Computed values

Ba2CuZnO4 [P4/mmm] | r2SCAN and HSE06 | static dielectric constant κ 11.0
VCaO2 [R-3m, no. 166] | r2SCAN+U and HSE06 | static dielectric constant κ 9.8
Nb2FeNiSn2 [I-42d] | r2SCAN meta-GGA | static dielectric constant κ 38.3
Ca4P2Te [I-42d] | r2SCAN and r2SCAN+rVV10 | static dielectric constant κ 18.1
KSb [P21/c] | r2SCAN and r2SCAN+rVV10 | static dielectric constant κ 10.1
PdF2 [Pa-3] | r2SCAN and HSE06 | static dielectric constant κ 6.4
S4I2O15 [P1, no. 1] | r2SCAN and r2SCAN+rVV10 | static dielectric constant κ 8.6
ScY2LaSe6 [R3, no. 146] | r2SCAN and r2SCAN+rVV10 | static dielectric constant κ 17.4
Zn3V2O8 [C2/c] | r2SCAN meta-GGA | static dielectric constant κ 11.1
Sr4LiSi4N8F [P4nc, no. 104] | r2SCAN meta-GGA | static dielectric constant κ 12.0
SnNiHf half-Heusler | r2SCAN meta-GGA | static dielectric constant κ 23.5
CoNaF3 [Pnma, no. 62] | r2SCAN+U and HSE06 | static dielectric constant κ 7.5
SrGaAlS4 [P4/nbm] | r2SCAN meta-GGA | static dielectric constant κ 8.5
krausite (KFe(SO4)2·H2O) | r2SCAN+U and HSE06 | static dielectric constant κ 7.4
WCaO4 [I41/amd, no. 141] | r2SCAN meta-GGA | static dielectric constant κ 7.8 [expt.: WCaO4 (I41/a): static permittivity = 10 (ceramic, microwave frequency, sintered 1150 C)]
CsNa2BO3 [Pmmn] | r2SCAN meta-GGA | static dielectric constant κ 7.2
Mg2Ba2As3 [C2/m, no. 12] | r2SCAN and r2SCAN+rVV10 | static dielectric constant κ 16.3
polar orthorhombic ZrO2 | r2SCAN meta-GGA | static dielectric constant κ 25.8 [expt.: ZrO2 (phase not stated): static permittivity = 25 (gate dielectric)]
NiAgF3 [Cmcm, no. 63] | r2SCAN+U and HSE06 | static dielectric constant κ 7.2
MgH4C4O6 [I222, no. 23] | r2SCAN meta-GGA | static dielectric constant κ 4.4
Ru2BaXe5F22 [Fmmm, no. 69] | r2SCAN and HSE06 | static dielectric constant κ 5.9
O1-CoO2 | r2SCAN+U+rVV10 and HSE06 | static dielectric constant κ 11.8
CaBa8B6N12 [Pm-3m, no. 221] | r2SCAN meta-GGA (remark: has imaginary modes) | static dielectric constant κ 18.5
SnInF7 [P21/c, no. 14] | r2SCAN meta-GGA | static dielectric constant κ 6.9
NbSnScO6 [P42nm, no. 102] | r2SCAN meta-GGA | static dielectric constant κ 27.1
GaInAg2Te2Se2 [C2, no. 5] | r2SCAN and r2SCAN+rVV10 | static dielectric constant κ 11.6
V2SiO5 [Fddd, no. 70] | PBEsol+U | static dielectric constant κ 9.7
RuOF2 [Immm] | r2SCAN+rVV10 and HSE06 | static dielectric constant κ 25.5
KCoAu3(CN)6 [P312] | r2SCAN and HSE06 | static dielectric constant κ 4.5
perovskite CrTlO3 | r2SCAN+U and HSE06 | static dielectric constant κ 22.2
FeMnY2O6 [P21/c, no. 14] | r2SCAN+U and HSE06 | static dielectric constant κ 22.4
Fe2Ba2O5 [Imma, no. 74] | r2SCAN+U and HSE06 | static dielectric constant κ 27.6